Computed values

Within r²SCAN, HgTiTeO<sub>6</sub> (P-31c, no. 163) is found to have a volume of 12.7 Å³ per atom.

Within r²SCAN, tantalum rhodium boride (TaRhB) (Cmcm, no. 63) is found to have a volume of 12.2 Å³ per atom.